Computed values

Ga2O3 (C2/m, no. 12), β-Ga₂O₃ prototype, setting b < c < a, β = 104°, tensile axis ∥ [010], other σ_ij = 0 by DFT-r2SCAN (remark: past the first instability in r2SCAN) -> shortest interatomic distance d(Ga–O) at the highest stress for pairs that were neighbours before straining 1.84 angstrom, maximum Ga–O bond length at peak stress (bonds as defined in the unstrained crystal) 2.42 angstrom